Computed values

According to r2SCAN+U, Mg2WMoO6 (No. 14) has a W-projected spin moment magnitude from a calculation with spin-orbit coupling of 0.48 μ_B, a Mo-projected spin moment magnitude from a calculation with spin-orbit coupling of 1.73 μ_B and a total ms (with SOC) of 3.97 μB per formula unit.
According to r²SCAN, CrFe4Pt (F-43m) has a Cr-projected spin moment magnitude from a calculation with spin-orbit coupling of 3.43 μ_B, a Fe-projected spin moment magnitude from a calculation with spin-orbit coupling of 2.74 μ_B, a Pt-projected spin moment magnitude from a calculation with spin-orbit coupling of 0.33 μ_B and a total ms (with SOC) of 7.40 μB per formula unit.
According to r²SCAN, PaCo2Ir (No. 123) has a Pa-projected spin moment magnitude from a calculation with spin-orbit coupling of 0.40 μ_B, a Co-projected spin moment magnitude from a calculation with spin-orbit coupling of 1.11 μ_B and a total ms (with SOC) of 1.53 μB per formula unit.
According to r2SCAN+U, EuUO3 (No. 62) has a Eu-projected spin moment magnitude from a calculation with spin-orbit coupling of 6.62 μ_B, a U-projected spin moment magnitude from a calculation with spin-orbit coupling of 1.64 μ_B and a total ms (with SOC) of 8.88 μB per formula unit.
At the r²SCAN level, RaPtCm2O5 (No. 127) shows a magnitude of the Cm spin magnetic moment with spin-orbit coupling of 6.16 μ_B.
According to r²SCAN, Na2NpO2F4 (C2/m) has a Np-projected spin moment magnitude from a calculation with spin-orbit coupling of 0.74 μ_B.
At the r²SCAN level, KHgZnF6 (No. 163) shows a Hg-projected spin moment magnitude from a calculation with spin-orbit coupling of 0.25 μ_B and a total ms (with SOC) of 0.98 μB per formula unit.
According to r²SCAN, SrEuCd2Sn2 (No. 156) has a Eu-projected spin moment magnitude from a calculation with spin-orbit coupling of 6.87 μ_B.
According to r2SCAN+rVV10, Ba2NiPdSb2 (No. 187) has a Ni-projected spin moment magnitude from a calculation with spin-orbit coupling of 0.47 μ_B and a total ms (with SOC) of 0.59 μB per formula unit.
According to r2SCAN+U, RbRa2Fe2F9 (P1) has a Fe-projected spin moment magnitude from a calculation with spin-orbit coupling of 3.40 μ_B.
According to r²SCAN, ThPaSi2O8 (No. 119) has a Pa-projected spin moment magnitude from a calculation with spin-orbit coupling of 0.76 μ_B.
According to r2SCAN+rVV10, SrIn2NpBr8 (No. 10) has a Np-projected spin moment magnitude from a calculation with spin-orbit coupling of 2.86 μ_B.
At the r²SCAN level, SrAl2Cm2O7 (No. 139) shows a magnitude of the Cm spin magnetic moment with spin-orbit coupling of 6.21 μ_B.
According to r2SCAN+U, Fr2KPuBr6 (No. 225) has a Pu-projected spin moment magnitude from a calculation with spin-orbit coupling of 4.62 μ_B and a total ms (with SOC) of 4.85 μB per formula unit.
At the r²SCAN level, Hf3Ti2Zn (No. 65) shows a Ti-projected spin moment magnitude from a calculation with spin-orbit coupling of 1.04 μ_B.
At the r2SCAN+U level, MgCoSn2V3(PO4)6 (No. 1) shows a Co-projected spin moment magnitude from a calculation with spin-orbit coupling of 2.62 μ_B and a total ms (with SOC) of 2.00 μB per formula unit.